First-principles data

polar orthorhombic (Pca21) ZrO2 with Ge on 6.25% of the cation sites, (111) film at -2% biaxial strain, one quasi-random Zr30Ge2O64 cell, uniform polarization reversal with the polar and spacer layers swapping roles by HSE06 on r²SCAN+rVV10 geometries (remark: not checked against measurements; the path passes a structure below both polar states; probably an upper bound) → energy barrier to polarisation reversal, ΔE<sub>b</sub> 4.3 meV per formula unit
lutetium-doped wurtzite AlN (16.7% of cation sites), (0001) film, biaxial strain ε = -3%, one Al<sub>40</sub>Lu<sub>8</sub>N<sub>48</sub> quasirandom cell, lowest-lying unconstrained +P to −P path found, 48 f.u. by DFT (LDA) (remark: not checked against measurements) → energy barrier to polarisation reversal, ΔE<sub>b</sub> 85.8 meV per formula unit
GaN (wurtzite), ε = -3% (biaxial), (0001) film, collective wurtzite-to-wurtzite inversion via the layered-hexagonal geometry by DFT-PBEsol (remark: not checked against measurements) → energy barrier to polarisation reversal, ΔE<sub>b</sub> 677.0 meV per formula unit
wurtzite AlN with Sc on 27.1% of the cation sites, stress-free, one quasi-random Al35Sc13N48 cell, lowest unconstrained path found for polarization reversal in 48 formula units by DFT-PBEsol (remark: not checked against measurements) → energy barrier to polarisation reversal, ΔE<sub>b</sub> 70.0 meV per formula unit
Ge-substituted wurtzite GaN (cation-site fraction 12.5%) with compensating cation vacancies (cation-site fraction 4.17%), zero stress, one Ga<sub>40</sub>Ge<sub>6</sub>N<sub>48</sub> SQS supercell, coherent switching path through the planar layered-hexagonal structure by DFT-PBEsol (remark: not checked against measurements) → energy barrier to polarisation reversal, ΔE<sub>b</sub> 401.4 meV per formula unit, energy of the switched state referenced to the as-built state, dopants staying on the same sites 8.3 meV per formula unit, spontaneous polarisation along c, taken as half the switched charge 134.3 μC/cm2
charge-compensated Al/Ga co-doped polar orthorhombic Hf<sub>0.5</sub>Zr<sub>0.5</sub>O<sub>2</sub> (Pca2_1) with Al on 3.12% and Ga on 3.12% of cation sites and vacancies on 1.56% of O sites, fully relaxed at zero stress, one Hf<sub>15</sub>Zr<sub>15</sub>AlGaO<sub>63</sub> special quasirandom structure, uniform switching path that exchanges the polar and spacer layers by r²SCAN+rVV10 (remark: not checked against measurements) → energy barrier to polarisation reversal, ΔE<sub>b</sub> 44.4 meV per formula unit, energy of the switched state referenced to the as-built state, dopants staying on the same sites 24.4 meV per formula unit, spontaneous polarisation along c, taken as half the switched charge 44.6 μC/cm2
polar o-Hf<sub>0.5</sub>Zr<sub>0.5</sub>O<sub>2</sub> with 6.25% of the cations replaced by Ga and 1.56% of the O sites left vacant as compensation, (111) film, -1% biaxial strain, Hf<sub>15</sub>Zr<sub>15</sub>Ga<sub>2</sub>O<sub>63</sub> SQS cell, homogeneous polarization switching via Pbcm with O crossing the cation planes by DFT (r2SCAN) (remark: not checked against measurements) → energy barrier to polarisation reversal, ΔE<sub>b</sub> 146.6 meV per formula unit, energy of the switched state referenced to the as-built state, dopants staying on the same sites 6.3 meV per formula unit, spontaneous polarisation along c, taken as half the switched charge 72.4 μC/cm2
indium-doped wurtzite AlN (33.3% of cation sites), (0001) film, biaxial strain ε = +1%, one Al<sub>32</sub>In<sub>16</sub>N<sub>48</sub> quasirandom cell, lowest-lying unconstrained +P to −P path found, 48 f.u. by DFT (LDA) (remark: not checked against measurements) → energy barrier to polarisation reversal, ΔE<sub>b</sub> 90.0 meV per formula unit
wurtzite GaN with Li on 12.5% of the cation sites and Nb on 12.5% of the cation sites, stress-free, one quasi-random Ga36Li6Nb6N48 cell, uniform polarization reversal through the layered hexagonal structure by DFT-PBEsol (remark: not checked against measurements) → energy barrier to polarisation reversal, ΔE<sub>b</sub> 194.5 meV per formula unit, energy of the switched state referenced to the as-built state, dopants staying on the same sites -10.6 meV per formula unit, spontaneous polarisation along c, taken as half the switched charge 116.0 μC/cm2
polar orthorhombic (Pca21) Hf0.5Zr0.5O2, stress-free, one quasi-random Hf16Zr16O64 cell, uniform polarization reversal through the tetragonal structure by DFT-PBEsol (remark: not checked against measurements) → energy barrier to polarisation reversal, ΔE<sub>b</sub> 59.2 meV per formula unit, spontaneous polarisation along c, taken as half the switched charge 54.5 μC/cm2
scandium-doped wurtzite AlN (16.7% of cation sites), (0001) film, biaxial strain ε = +2%, one Al<sub>40</sub>Sc<sub>8</sub>N<sub>48</sub> quasirandom cell, lowest-lying unconstrained +P to −P path found, 48 f.u. by DFT (LDA) (remark: not checked against measurements) → energy barrier to polarisation reversal, ΔE<sub>b</sub> 65.7 meV per formula unit
gallium-doped wurtzite Al<sub>0.67</sub>Sc<sub>0.33</sub>N (16.7% of cation sites), (0001) film, biaxial strain ε = -1%, one Al<sub>24</sub>Sc<sub>16</sub>Ga<sub>8</sub>N<sub>48</sub> quasirandom cell, lowest-lying unconstrained +P to −P path found, 48 f.u. by r²SCAN+rVV10 (remark: not checked against measurements) → energy barrier to polarisation reversal, ΔE<sub>b</sub> 74.5 meV per formula unit
polar orthorhombic (Pca21) ZrO2 with Ba on 3.12% of the cation sites and compensating vacancies on 1.56% of the O sites, (111) film at +3% biaxial strain, one quasi-random Zr31BaO63 cell, uniform polarization reversal with oxygen crossing the cation planes, through Pbcm by DFT-PBEsol (remark: not checked against measurements) → energy barrier to polarisation reversal, ΔE<sub>b</sub> 149.5 meV per formula unit, energy of the switched state referenced to the as-built state, dopants staying on the same sites 0.2 meV per formula unit, spontaneous polarisation along c, taken as half the switched charge 73.2 μC/cm2
gadolinium-doped wurtzite GaN (16.7% of cation sites), (0001) film, biaxial strain ε = -2%, one Ga<sub>40</sub>Gd<sub>8</sub>N<sub>48</sub> quasirandom cell, lowest-lying unconstrained +P to −P path found, 48 f.u. by DFT (r2SCAN) (remark: not checked against measurements) → energy barrier to polarisation reversal, ΔE<sub>b</sub> 91.0 meV per formula unit
Lu- and Nb-codoped o-ZrO<sub>2</sub> (Pca2₁), Lu at 3.12% and Nb at 3.12% of the cation sublattice, σ = 0, Zr<sub>30</sub>LuNbO<sub>64</sub> SQS (one configuration), homogeneous P reversal through P4_2/nmc by r²SCAN+rVV10 (remark: not checked against measurements) → energy barrier to polarisation reversal, ΔE<sub>b</sub> 39.2 meV per formula unit, energy of the switched state referenced to the as-built state, dopants staying on the same sites -1.3 meV per formula unit, spontaneous polarisation along c, taken as half the switched charge 53.6 μC/cm2
charge-compensated La/Si co-doped polar orthorhombic ZrO<sub>2</sub> (Pca2_1) with La on 6.25% and Si on 3.12% of cation sites and vacancies on 1.56% of O sites, stress-free, one Zr<sub>29</sub>La<sub>2</sub>SiO<sub>63</sub> SQS, homogeneous ferroelectric reversal, oxygen shifting across the cation planes via the Pbcm phase by HSE06 on r²SCAN+rVV10 geometries (remark: not checked against measurements) → energy barrier to polarisation reversal, ΔE<sub>b</sub> 150.0 meV per formula unit
Ga-substituted wurtzite Zn<sub>0.67</sub>Mg<sub>0.33</sub>O (cation-site fraction 12.5%) with compensating cation vacancies (cation-site fraction 6.25%), zero stress, one Zn<sub>23</sub>Mg<sub>16</sub>Ga<sub>6</sub>O<sub>48</sub> SQS supercell, best unconstrained minimum-energy path found for switching 48 f.u. by DFT (r2SCAN) (remark: not checked against measurements) → energy barrier to polarisation reversal, ΔE<sub>b</sub> 17.5 meV per formula unit
polar o-ZrO<sub>2</sub> with 3.12% of the cations replaced by Ca and 1.56% of the O sites left vacant as compensation, Zr<sub>31</sub>CaO<sub>63</sub> SQS (one configuration), (001) film strained biaxially by -2%, collective polarization reversal, o-t-o path by DFT-PBEsol (remark: not checked against measurements) → energy barrier to polarisation reversal, ΔE<sub>b</sub> 32.8 meV per formula unit, energy of the switched state referenced to the as-built state, dopants staying on the same sites 16.7 meV per formula unit, spontaneous polarisation along c, taken as half the switched charge 55.0 μC/cm2
wurtzite GaN with B on 8.33% of the cation sites, (0001) film at -1% biaxial strain, one quasi-random Ga44B4N48 cell, lowest unconstrained path found for polarization reversal in 48 formula units by DFT-PBEsol (remark: not checked against measurements) → energy barrier to polarisation reversal, ΔE<sub>b</sub> 116.4 meV per formula unit
La- and Mo-codoped o-HfO<sub>2</sub> (Pca2₁), La at 6.25% and Mo at 3.12% of the cation sublattice, zero stress, one Hf<sub>29</sub>La<sub>2</sub>MoO<sub>64</sub> SQS supercell, best unconstrained minimum-energy path found for switching 32 f.u. by r²SCAN+rVV10 (remark: not checked against measurements) → energy barrier to polarisation reversal, ΔE<sub>b</sub> 36.2 meV per formula unit
polar orthorhombic (Pca21) Hf0.5Zr0.5O2 with Zn on 6.25% of the cation sites and compensating vacancies on 3.12% of the O sites, stress-free, one quasi-random Hf15Zr15Zn2O62 cell, lowest unconstrained path found for polarization reversal in 32 formula units by r²SCAN+rVV10 (remark: not checked against measurements) → energy barrier to polarisation reversal, ΔE<sub>b</sub> 25.2 meV per formula unit
wurtzite GaN with Dy on 33.3% of the cation sites, stress-free, one quasi-random Ga32Dy16N48 cell, uniform polarization reversal through the layered hexagonal structure by r²SCAN+rVV10 (remark: not checked against measurements) → energy barrier to polarisation reversal, ΔE<sub>b</sub> 263.8 meV per formula unit, energy of the switched state referenced to the as-built state, dopants staying on the same sites 1.0 meV per formula unit, spontaneous polarisation along c, taken as half the switched charge 107.7 μC/cm2
polar o-Hf<sub>0.5</sub>Zr<sub>0.5</sub>O<sub>2</sub> with 6.25% of the cations replaced by Co and 3.12% of the O sites left vacant as compensation, σ = 0, Hf<sub>15</sub>Zr<sub>15</sub>Co<sub>2</sub>O<sub>62</sub> SQS (one configuration), homogeneous P reversal through P4_2/nmc by DFT (LDA) (remark: not checked against measurements; the tetragonal structure is distorted) → energy barrier to polarisation reversal, ΔE<sub>b</sub> 34.5 meV per formula unit, energy of the switched state referenced to the as-built state, dopants staying on the same sites 6.1 meV per formula unit
scandium-doped wurtzite AlN (8.33% of cation sites), (0001) thin film, in-plane biaxial strain -1%, one Al<sub>44</sub>Sc<sub>4</sub>N<sub>48</sub> quasirandom supercell, homogeneous ferroelectric switching along the path through the planar h-BN-like configuration by DFT (LDA) (remark: not checked against measurements) → energy barrier to polarisation reversal, ΔE<sub>b</sub> 426.0 meV per formula unit, energy of the switched state referenced to the as-built state, dopants staying on the same sites 0.0 meV per formula unit